Simulation summary

MnO (space group No. 166), F_O defect, 1 in 14 / DFT (r2SCAN) / substitution energy: 1.38 eV
Ga2AlP3 (space group I-4m2), (100) surface, 7.7 Å film / DFT (PBEsol) / electron affinity: 4.33 eV
TaTe4 (110) (space group No. 124), 13.8 Å film / DFT (PBEsol) / work function: 3.99 eV
NbWCN (space group P3m1) / r2SCAN+SOC / density of states within about 0.2 eV of the Fermi level: 0.109 states/eV per atom
Al3GaO6 (space group No. 146) / DFT (PBE) / lattice constant a: 4.872 Å / lattice constant c: 13.24 Å / density: 4.513 g/cm³ / mean distance to the nearest neighbour: 1.887 Å / mean distance from Al to its 6 nearest neighbours: 1.936 Å
GaInSe2, neutral Va_Se defect (next to 3 In) in a sheet, under +2% of biaxial strain in its plane, 36-atom cell / HSE06@PBE / theoretical widest gap near the Fermi level: 1.568 eV / theoretical gap between filled and empty levels: 1.568 eV
cubic Na3SbSe4 / hybrid DFT (HSE06) / theoretical gap between filled and empty levels: 1.849 eV
cubic Rb2Te / B3LYP / theoretical widest gap near the Fermi level: 3.161 eV / theoretical gap between filled and empty levels: 3.161 eV [expt.: Rb2Te (phase not stated): band gap = 3.3 eV]
Nb2Ta2HfC5 (space group No. 8), neutral Va_C defect (site 1 of 5), 30-atom cell / revPBE / density of states within about 0.4 eV of the Fermi level: 0.324 states/eV per atom
TaVC2 (space group No. 123) / PET-OMat-S (machine-learned potential) (remark: without LO-TO splitting) / highest zone-center phonon: 674 cm-1
Sc3GaIn2N6 (space group No. 157) / rVV10 / theoretical band gap: 1.43 eV
Hf4CN3 (space group No. 65) / r2SCAN+rVV10 / density of states within about 0.4 eV of the Fermi level: 0.243 states/eV per atom
Ga4In3As7 (space group No. 8), neutral Va_As defect (site 1 of 7), 42-atom cell, from the pure elements / DFT (PBEsol) (remark: doubtful: it includes the strain energy of another functional's geometry) / formation energy: 2.24 eV
Ga2Ca (10-10) (space group No. 194), 7.7 Å film / DFT (PBEsol) / work function: 4.54 eV
NbTaLi2O6 (space group No. 146), neutral Va_Nb defect, 40-atom cell / DFT (PBEsol) / mean outward shift of the defect site's first shell of neighbours: 0.283 Å / largest shift of a host atom: 0.684 Å
TiO2(B), (001) slab, 6.3 Å film / DFT (PBE) (remark: doubtful: it includes the strain energy of another functional's geometry) / surface energy: 0.38 J/m2 [expt.: TiO2 (rutile, P42/mnm): mean surface energy = 2.2 J/m² (anhydrous surface)]
NbSTe (space group No. 160), 2D sheet, 2 layers / vdW-DF-C09 (remark: doubtful) / work function: 5.31 eV
GeSi3 (11-20) (space group No. 160), 7.8 Å film, hydrogen-capped / DFT (PBEsol) / ionization potential: 4.64 eV
NbTaHf2N4 (space group No. 156), neutral Ta_Nb defect, 32-atom cell / DFT (r2SCAN) / density of states within about 0.4 eV of the Fermi level: 0.229 states/eV per atom
Ni5CuAl6 (space group Cmmm) / EAM (force field) / volume: 13.4 Å³/atom
FeB-type TiSi (space group No. 62) / vdW-DF-C09 / density of states within about 0.2 eV of the Fermi level: 0.307 states/eV per atom
Pb5S2Se2Te (100) (space group No. 107), 4.3 Å film / DFT (PBEsol) / theoretical smallest direct gap: 1.535 eV
Pd6Rb3KTe8 (space group No. 5) / WC (remark: doubtful: it includes the strain energy of another functional's geometry) / formation energy: -0.58 eV/atom
AlZr2 (101) (space group No. 140), 4.2 Å film / DFT (PBE) / mean distance to the nearest neighbour: 2.832 Å / distance between the film's outermost nuclei: 2.529 Å / shortest distance between two atoms: 2.803 Å